formula, system, method, remark, result
aqueous cleavage of the Si-O bond of Si(CH3)(OH)2-OSiH3 (a cluster model of a low-k organosilicate) by acetic acid, "3 further explicit waters, etchant at 1 mol/L, associative path", LC-ωPBE-D3(BJ)/SMD//B3LYP-D4, this method missed its lab check, Δ‡G at 25 °C (greatest increase from the reactants or any preceding local minimum) 86.0 kJ mol⁻¹; log10 of the pseudo-first-order Eyring rate constant per bond in s⁻¹ at 25 °C and 1 mol/L etchant -2.3
"H3PO4-assisted Si(NH2)3-NH2 + H2O reaction (aqueous Si–N cleavage, silicon nitride cluster model)", "3 further explicit waters, etchant at 1 mol/L, associative path", PBE0-D3(BJ)/SMD//B3LYP-D4, this method missed its lab check; ωB97M-V's Si-N barriers are far below those from measured etch rates, Δ‡G at 25 °C (greatest increase from the reactants or any preceding local minimum) 33.9 kJ mol⁻¹; log10 of the pseudo-first-order Eyring rate constant per bond in s⁻¹ at 25 °C and 1 mol/L etchant 6.9
Ta–O bond cleavage in TaO(OH)2-OTaO(OH)2 (a cluster model of Ta2O5) by HF in aqueous solution, "3 further explicit waters, etchant at 1 mol/L, a path on which the metal first binds the new group", PBE0-D3(BJ)/SMD//B3LYP-D4, "this method missed its lab check; the metal has fewer neighbors than in many solids, so may react far more easily than its film; the metal may hold too few waters; ωB97M-V's barriers on metals are below measured ones; forms with a further bridge, which can be much lower, were left out", Δ‡G at 25 °C (greatest increase from the reactants or any preceding local minimum) 67.0 kJ mol⁻¹; log10 of the pseudo-first-order Eyring rate constant per bond in s⁻¹ at 25 °C and 1 mol/L etchant 1.0
Hf–O bond cleavage in HfF3-OHf(OH)3 (a cluster model of HfO2) by HF in aqueous solution, "3 further explicit waters, etchant at 1 mol/L, an alternative to the lowest path found, a path on which the metal first binds the new group", PBE0-D3(BJ)/SMD//B3LYP-D4, "this method missed its lab check; the metal has fewer neighbors than in many solids, so may react far more easily than its film; the metal may hold too few waters; ωB97M-V's barriers on metals are below measured ones; forms with a further bridge, which can be much lower, were left out", Δ‡G at 25 °C (greatest increase from the reactants or any preceding local minimum) 58.2 kJ mol⁻¹
the aqueous cleavage of the Si-C bond of Si(OH)2-CH2 in the ring Si(OH)2CH2(SiH2CH2) (a cluster model of SiC or SiCO) by OH⁻, "3 further explicit waters, etchant at 1 mol/L, associative path", ωB97M-V/SMD//B3LYP-D4, this method missed its lab check, Δ‡G at 25 °C (greatest increase from the reactants or any preceding local minimum) 46.7 kJ mol⁻¹; log10 of the pseudo-first-order Eyring rate constant per bond in s⁻¹ at 25 °C and 1 mol/L etchant 4.6; per-bond log_10(k_TST/L mol⁻¹ s⁻¹) at 25 °C in the dilute limit 4.9
"aqueous cleavage of the Sn-O bond of Sn(OH)3-OGa(OH)2(H2O) (a cluster model of an oxide of In, Ga, Zn or Sn, such as IGZO or ITO) by HF with H3O⁺", "3 further explicit waters, etchant at 1 mol/L, its parts already together, a path on which the metal first binds the new group", r2SCAN-D4/SMD//B3LYP-D4, "this method missed its lab check; the metal has fewer neighbors than in many solids, so may react far more easily than its film; the metal may hold too few waters; ωB97M-V's barriers on metals are below measured ones; forms with a further bridge, which can be much lower, were left out", Δ‡G at 25 °C (greatest increase from the reactants or any preceding local minimum) 58.6 kJ mol⁻¹; log10 of the Eyring rate constant per bond (s⁻¹) at 25 °C and 1 M preassociated etchant 2.5
H3PO4/H3O⁺ pathway for Si–O cleavage of the SiO_xN_y model cluster Si(NH2)3-OSiH3 in water, "3 further explicit waters, etchant at 1 mol/L, its parts already together, associative path", ωB97M-V/C-PCM//B3LYP-D4, "this method missed its lab check; probably overstates the barrier, as another protonated group would leave first", Δ‡G at 25 °C (greatest increase from the reactants or any preceding local minimum) 84.6 kJ mol⁻¹; log10 of the Eyring rate constant per bond (s⁻¹) at 25 °C and 1 M preassociated etchant -2.0
"reaction in which HF2⁻, accompanied by NH4⁺, splits the Si–N bond of the silicon nitride model fragment Si(NH2)2F-NHSiH3 in an aqueous medium", "3 further explicit waters, etchant at 1 mol/L, its parts already together, an alternative to the lowest path found, associative path", PBE0-D3(BJ)/SMD//B3LYP-D4, this method missed its lab check; ωB97M-V's Si-N barriers are far below those from measured etch rates, Δ‡G at 25 °C (greatest increase from the reactants or any preceding local minimum) 57.7 kJ mol⁻¹